Calculated properties

HSE06 + transition-state theory with a kT/h prefactor run on Si_3≡Si• centre near the interface of SiO2 on Si0.75Ge0.25(001) strained to Si, 0.8 Å into the Si0.75Ge0.25 from interface 2, total charge 0, reaction: Si-F → bare Si + F in a nearby bond (remark: one path at one site in one model; the bonds that change differ from those named; the products have a lower arrangement; not checked against measurements) finished: log10 of the reverse rate per second at 125 °C = 10.5, log10 of the reverse rate per second at 400 °C = 11.7